Calculated properties

Crystal, Symmetry, System, Method, Remark, Result
gaseous SiHClI2, -, name: chlorodiiodosilane, binary-encounter-Bethe (BEB) theory on G0W0 levels//ωB97X-D3(BJ), not checked against measurements, ionization rate constant Kiz for Maxwellian electrons at Te = 2 eV 6.8e-16 m³/s; ionization rate constant Kiz for Maxwellian electrons at Te = 3 eV 5.3e-15 m³/s; ionization rate constant Kiz for Maxwellian electrons at Te = 5 eV 3.2e-14 m³/s; ionization rate constant Kiz for Maxwellian electrons at Te = 10 eV 1.5e-13 m³/s
bare Ru(0001), -, "band of the twist of CH2 bonded to N and Ru (mixed with the rock of CH2 bonded to N and Ru; rock of CH3 bonded to N; one mode per cell) at the reacting site after the step NMe2* → MeN=CH2* + H* (earlier: NMe2 is adsorbed alone), 1.0 nm² cell", rev-vdW-DF2, such values missed their lab check in r2SCAN+rVV10; the product may have lower forms, vibrational frequency in the harmonic approximation 1117 cm^-1
Cu(CH3CH(CH2)CH3) adsorbed on Al/Cu-terminated η2-CuAl(001) (axes b < c < a), -, -, rev-vdW-DF2, -, minimum adsorbate–surface Cu–Al distance 2.44 Å; minimum Cu(ads)-Cu(surf) bond distance 2.49 Å; minimum adsorbate–surface C–Al distance 2.18 Å; internal Cu-C bond length of the adsorbate 2.11 Å; largest C-C bond length inside the adsorbate 1.54 Å
GaF3(01-12) at its fivefold site, -, "top Ga atom (originally bonded to 5 F) carrying 2 N2H4, 2.01 nm² cell", r2SCAN+rVV10, a state may be metastable, Bader charge on Ga 2.10 e; total Bader charge on the ligands 0.48 e; outward displacement of the Ga atom 0.29 Å; shortest bond length between the Ga atom and the surface 1.88 Å; no. of Ga-surface bonds left 4
"Si₀.₅Ge₀.₅(100) surface with OH on the dimer Si and H on the dimer Ge, in a zigzag pattern along each row", -, "band of the Si-O stretch of OH bonded to Si (mixed with the bend of OH bonded to Si; motion of the slab's own bonds; the lower in wavenumber of 2 such; 3 modes per cell) at the reacting site before the step O-H* + MoO2Cl2 → O-MoO2Cl* + HCl, computational cell 1.2 nm² in area", r2SCAN+rVV10, one random arrangement of the alloy, mean bond distance of the stretching bonds 1.660 Å; axial component of the bond's Cartesian interatomic force constant 24.3 eV/Å²; fraction of the band's vibrational character from the assigned motion 56 %
bare Co(0001) surface, -, "intact adsorbed BuSH, at a coverage of 1.19/nm²", r2SCAN on r2SCAN+rVV10 geometries, "at best metastable, as a reacted form is lower", work function of the adsorbate-covered surface 3.65 eV
Ta₂C, P3̄m1, Zr replacing Ta (Zr_{Ta}), r2SCAN, -, local magnetic moment on Zr 0 μ_B; V_rel 3.9 Å3; nearest Zr–C separation 2.26 Å
a-InGaZnO₄ (6.9 OH/nm²), -, "band of the O-H stretch of OH bonded to Ga and Mo (one mode per cell) at the reacting site after the step O-H* + MoO2Cl2 → O-MoO2Cl* + HCl, computational cell 1.2 nm² in area", r2SCAN+rVV10, "not checked against measurements; one small patch, and a learned potential made the glass; the product may have lower forms", "infrared intensity I⊥ (per cell, field perpendicular to the surface plane) 8.9 km/mol"
surface step SiH₄* + Br* → SiH₃* + HBr* on Si-terminated tetragonal MoSi₂(112) with 6.5 Br per nm² already adsorbed, -, slab area 1.24 × 10⁻¹⁴ cm² per cell, RPBE//rev-vdW-DF2, "not checked against measurements; the surface itself rearranges; the layer rearranges into a higher form than its reference, and a lower one may exist; the layer has a lower arrangement that the search missed", ΔE of reaction with adsorbates at infinite separation 0.83 eV
a-SiO₂ (4.1 OH/nm²), -, "band of the rock of CH3 bonded to N (mixed with the rock of CH3 bonded to C; rock of CH2 bonded to C and N; the lower in wavenumber of 2 such; 4 modes per cell) at the reacting site before the step (O)2Hf(NEtMe)2* + H2O → (O)2Hf(NEtMe)(OH)* + HNEtMe (earlier: Hf(NEtMe)4 binds at O-H and loses NEtMe as HNEtMe, then the grafted group loses NEtMe as HNEtMe to another O-H), computational cell 1.5 nm² in area", r2SCAN+rVV10, "one small patch, and a learned potential made the glass", fraction of the band's vibrational character from the assigned motion 47 %
pristine W(110) surface, -, "etch step CF4(g) → CF2 (on 1 W) + 2 F (each on 1 W) (CF4 breaking its C-F bond), periodic surface cell, 1.13 nm² in area", r2SCAN+rVV10, -, "change in zero-point energy from the adsorbed state to the transition state -0.08 eV; zero-point contribution to the energy of the transition state above the separated reactants -0.07 eV; ΔZPE_ads (before reaction) 0.01 eV; reaction ZPE change, ΔZPE_rxn (product minus separated reactants) -0.10 eV"
bare Ta(110) surface, -, "B atom (in BCl2; bonded to 2 Cl, and to 3 Ta of the surface) of the adsorbed product of the step BCl3 → BCl2* + Cl*, at a coverage of 0.81/nm²", RPBE ΔSCF on r2SCAN+rVV10 geometries, "its lab check passed, but had no case like this; the product may have lower forms", "EB(B 1s) (EF = 0, calibrated to one experimental line) 189.86 eV"
monoclinic ZrO₂, P2₁/c, "Cl–Si defect pair (Cl_{O}–Si_{Zr}), charge 0, spin 1/2, on the O site with 3 Zr at a mean 2.09 Å, about C1 symmetry, nucleus: Zr with 7 O at 2.07 to 2.27 Å, 3.18 Å from the atom with the most spin", HSE06, "hardly checked against measurements for such a metal; this charge is never the stable one; much of the isotropic part may be the PAW potential's error; the isotropic part is numerically unsure by about 3 MHz; the orbital term is left out, and may be large; the isotropic part lacks core polarization", smallest-magnitude principal value of the ⁹¹Zr hyperfine tensor 18.0 MHz; A(⁹¹Zr) principal value (middle in magnitude) 36.4 MHz; ⁹¹Zr hyperfine interaction tensor eigenvalue of greatest magnitude 42.9 MHz
amorphous 4:1:1 indium-gallium-zinc oxide, -, "O atom (bonded to 2 In and 1 Ga; 3.14 Å from the defect) at interstitial H (charge -1; as H on metal; nearest metals In at 1.8 Å, In at 2.1 Å, Zn at 3.0 Å, In at 3.1 Å and In at 3.4 Å)", LAK on r2SCAN geometries, such values missed their lab check; a learned potential made the glass; usually not the lowest form at this charge, ¹⁷O quadrupolar coupling constant C_Q 3.22 MHz
clean iridium (111) surface, -, "ordered monolayer of the amine C4H11N (R-NH2 → RNH2*, R = butyl), areal density 4.49 nm⁻², 2-molecule supercell", rev-vdW-DF2, this kind of calculation missed its lab check; such changes were mostly too negative, ΔWF upon coating -3.37 eV
solid Ir(cod)(C5H5), -, "molecular crystal, space group P21/c, 4 formula units per primitive cell, hypothetical packing copied from the Co analogue", rev-vdW-DF2, "this method missed its lab check on differences between like compounds; melting and decomposition are ignored; this method overstates metal-organics' vapor pressures, on average over tenfold; this functional's sublimation energies depend on the pseudopotentials", log10 of the vapor pressure in Pa at 25 °C -1.7; log10 of the vapor pressure in Pa at 50 °C -0.3; log10 of the vapor pressure in Pa at 100 °C 1.8; log10 of the vapor pressure in Pa at 150 °C 3.5; sublimation temperature at 1 Torr vapor pressure 381 K
bare β-Si3N4(10-10), -, "etch step HF(g) → F (on 1 Si) + H (on 1 N), with the surface's N-Si parted (HF splitting its H-F bond, starting over Si and N), 1.32 nm² cell", r2SCAN+rVV10, not checked against measurements, barrier height ΔE‡ above the adsorbed pre-reaction complex 0.07 eV; transition-state energy relative to the separated reactants -0.64 eV; ΔE‡_rev 2.11 eV
amorphous Ga-Zn oxide (Ga:Zn = 5:1), -, "O atom (bonded to 2 Ga and 1 Zn; 3.27 Å from the defect) at an O vacancy (charge +2; the missing O was bonded to 3 Ga; nearest metals Ga at 2.2 Å, Ga at 2.4 Å, Ga at 2.5 Å, Ga at 2.5 Å and Ga at 2.8 Å)", r2SCAN, such values missed their lab check; a learned potential made the glass; includes a lasting rearrangement of the glass, ¹⁷O quadrupolar coupling constant C_Q 5.84 MHz; quadrupole asymmetry parameter η 0.24
a-Ga-Zn-O (cation ratio Ga:Zn = 2:1), -, "O atom (neighbours Ga at 1.85 Å (which has 4 O), Ga at 1.87 Å (4 O), Ga at 1.97 Å (5 O)) (the higher in binding energy of 2 such), defect-free, melt-quenched sample 3, broadened by 1 eV, energy scale aligned to the experimental peak of ZnO", r2SCAN with a full core hole, not checked against measurements; a learned potential made the glass, maximum cross-section σ_max of the 1st of 2 O K-edge absorption peaks 1.38 Mb; peak absorption cross section at the oxygen K edge (2nd peak out of 2) 1.06 Mb
a-In-Zn-O (cation ratio In:Zn = 2:1), -, "O atom (of a hydroxyl; neighbours In at 2.25 Å (which has 5 O), In at 2.29 Å (6 O), In at 2.32 Å (6 O); H at 0.971 Å; 0.97 Å from the defect) at interstitial H (charge +1; as a hydroxyl; nearest metals Zn at 2.4 Å, In at 2.6 Å, Zn at 2.8 Å, In at 2.9 Å and In at 2.9 Å), broadening width 1 eV, energies corrected to reproduce the experimental peak in ZnO", r2SCAN with a full core hole, such values missed their lab check; a learned potential made the glass, O K-edge XANES onset energy at σ = 0.25 Mb 533.32 eV; normalized first moment of the O K-edge XAS spectrum over 528–548 eV 539.13 eV; O K-edge XAS peak position (1st of 3 peaks) 535.0 eV; energy of the 2nd of 3 maxima in the oxygen K-edge X-ray absorption spectrum 538.3 eV; O K-edge XANES peak position (peak 3 of 3) 543.9 eV
SiC, F4̄3m, "Al interstitial at the C-core 90° Shockley partial dislocation, Burgers vector 1/6⟨112⟩, line along ⟨110⟩, glide plane (111), core structure: glide set, with the double-period reconstruction, one defect per 12.3 Å of line", r2SCAN, this method missed its lab check in Si, "defect–dislocation binding energy at EF = EV + 0.52 eV, positive for attraction 2.13 eV; defect–dislocation binding energy at EF = EV + 1.72 eV, positive for attraction 4.86 eV"
reaction Ti(CH3NCH2)(N(CH3)2)Cl2* → Ti(N(CH3)2)Cl2* + CH3NCH2* on Si/Ti-terminated Ti5Si3(0001), -, -, optB88-vdW//rev-vdW-DF2, the same calculation in rev-vdW-DF2 missed its lab check; the program warned about an electronic state, activation energy from the adsorbed reactant 0.10 eV
Ruddlesden-Popper form of Sr₄Hf₃O₁₀, -, "film with 0% equibiaxial strain in the (001) plane, P21/c symmetry, Ruddlesden-Popper prototype cell axes, a ≤ b", r2SCAN+rVV10, not checked against measurements; the Ruddlesden-Popper cell can't hold tilts that may lower it, a-axis lattice constant 4.079 Å; lattice constant b 4.079 Å; lattice parameter c 28.991 Å; unit-cell volume per formula unit (V/Z) 241.22 Å3; average M–X–M angle between connected octahedra 159.0 deg; greatest deviation of any interaxial angle from 90° 0.2 deg
wurtzite GaN, P6₃mc, "Mn–Zn defect pair (Mn_{Ga}–Zn_{Ga}), charge +1, spin 1, about Cs symmetry, nucleus: Ga with 4 N at 1.93 to 2.03 Å, 3.2 Å from the atom with the most spin", DD-PBE0 on HSE06 geometries, the isotropic part lacks core polarization, ⁶⁹Ga isotropic hyperfine coupling 22.4 MHz; anisotropic part (A∥ − a_iso)/2 of the ⁶⁹Ga hyperfine interaction 1.64 MHz
pristine Al(111) surface, -, "reaction NH3 → NH2* + H* (dissociative adsorption), slab model with a 1.10 nm² lateral cell", RPBE//r2SCAN+rVV10, r2SCAN+rVV10 missed its lab check on barriers, ΔE‡ (from the adsorbed state) 1.37 eV; transition-state energy relative to the separated reactants 1.01 eV; backward reaction barrier 0.58 eV
elementary step Si₂H₆_ad → 2 SiH₃_ad on Rh(111) with a F precoverage of 11.9 × 10¹⁴ atoms/cm², -, slab area 1.01 × 10⁻¹⁴ cm² per cell, rev-vdW-DF2, not checked against measurements; an adsorbed state may be short-lived; it may split as it lands, ΔE of reaction with adsorbates at infinite separation 0.01 eV
rocksalt MgO, -, "Ti–vacancy defect pair (Ti_{Mg}–V_{Mg}), charge -1, spin 1/2, about Cs symmetry, nucleus: O with 6 Mg at 2.08 to 2.14 Å, 4.69 Å from the atom with the most spin, mean of 2 alike", HSE06, -, ¹⁷O principal hyperfine coupling constant (smallest in magnitude) -0.25 MHz; ¹⁷O principal hyperfine coupling constant (middle by magnitude) -0.26 MHz; principal component of A(¹⁷O) with the largest absolute value -0.74 MHz; core contribution to the ¹⁷O Fermi contact term 0.04 MHz
"Ge–O bond-breaking reaction in aqueous HF₂⁻ etching of SiGe oxide, modeled by the Ge(OH)₃-OSiH₃ cluster", -, "no added explicit water, 1 mol L⁻¹ etchant, associative reaction path", PBE0-D3(BJ)/SMD//B3LYP-D4, "this method missed its lab check; with so few waters the separated reactants lie too high, so the etchant seems too reactive", "relative Gibbs energy of the pre-reactive complex (25 °C, separated reactants as zero) -4.9 kJ mol⁻¹; first transition-state free energy referenced to the reactants at infinite separation (germanium–fluorine bond formation, 25 °C) 8.0 kJ mol⁻¹; G(adduct intermediate) − G(separated reactants) at 25 °C 0.3 kJ mol⁻¹; Gibbs free energy ΔG at 25 °C of the second transition state, in which the Ge–O bond breaks and H is transferred, referenced to infinitely separated reactants 26.0 kJ mol⁻¹; relative Gibbs energy of the post-reaction complex (25 °C, separated reactants as zero) -17.8 kJ mol⁻¹"
the second intermediate in the aqueous cleavage of the In-P bond of In(OH)2(H2O)-PH2 (a cluster model of InP) by HF, -, "2 further explicit waters, etchant at 1 mol/L, a path on which the metal first binds the new group; at this point: with the bond whole and a new group other than water on the metal", ωB97M-V/SMD//B3LYP-D4, -, Wiberg bond index of the In–P bond to the leaving group 0.40; IAO charge on the central In atom 1.50 e; q_IAO(leaving P) 0.18 e; bond order (Wiberg) of the new In–F linkage 0.41
GaAlSb2, P-4m2, "Nb on Ga's site, an ordered alloy, in the growth that favours it most, with chemical potentials relative to the elements of -0.81 eV for Nb and -0.3 eV for Ga", r2SCAN+rVV10 with HSE06 band edges, not checked against measurements, formation energy at the VBM for charge state +1 2.53 eV; formation energy at the VBM for charge state 0 2.61 eV; formation energy at the VBM for charge state -2 5.33 eV; defect formation energy E^f for a mid-gap Fermi level 2.61 eV
single HfSe₂ sheet on a polar monolayer In₂S₃ substrate of the α-In₂Se₃ structure type, -, "(1×1) on (1×1), polar sheet strained to be commensurate, on flipping its out-of-plane polarisation from away to towards HfSe₂", r2SCAN+rVV10, not checked against measurements, variation of the out-of-plane electrostatic potential step Δφ (upper vacuum minus lower vacuum) 3.293 V
CdTe, F4̄3m, under [100] uniaxial compressive stress, r2SCAN, -, transverse strain ε⊥ orthogonal to [010] and the load under an applied compressive strain of 0.8% 0.3 %; transverse strain ε⊥ orthogonal to [010] and the load under an applied compressive strain of 2% 0.8 %; transverse strain ε⊥ orthogonal to [010] and the load under an applied compressive strain of 4% 1.7 %; transverse strain ε⊥ orthogonal to [010] and the load under an applied compressive strain of 6% 2.5 %; transverse strain ε⊥ orthogonal to [010] and the load under an applied compressive strain of 8% 3.4 %; transverse strain ε⊥ orthogonal to [010] and the load under an applied compressive strain of 10% 4.2 %